When CH3O on acac-precovered Mo(321) (1.8 acac/nm²) (1.67 nm² cell, acac: acetylacetonate) is calculated with rev-vdW-DF2 (remark: the layer has a lower arrangement that the search missed), the nearest surface Mo distance from adsorbate O is 2.06 Å, the r(C–H) within the adsorbate is 1.10 Å and the r(C–O) within the adsorbate is 1.43 Å.